Q: What does LDA on r2SCAN+rVV10 geometries give for an unsupported (111) nanosheet comprising 5 cationic layers of orthorhombic Pca21-ZrO2 (c as the polar axis, uptake of 4 H2O per surface in a 46 Å² cell) (remark: not checked against measurements; some molecules are loosely bound and turn easily; sensitive to the arrangement of H)?
A: The electron potential energy in vacuum outside the positive polar surface minus that outside the negative one is -2.94 eV.